crystal, space group, functional, shear modulus [GPa], Young's modulus [GPa]
LaThCo4, R3m, r2SCAN, 27, 73
Mn2V3O8, Pca21, r²SCAN+U, 47, 128
ZnGa2SiAs4, I-4, r2SCAN, 48, 118
VRu4Ga3, I4/mmm, r2SCAN, 111, 290
Fe5Co6Ga, Immm, r2SCAN, 117, 295
zirconium trisulfide (ZrS3), P21/m, r²SCAN+rVV10, 26, 65
Ba5Rh6O18, Im-3, r2SCAN, 53, 137
K2LiInF6, Fm-3m, r2SCAN, 26, 67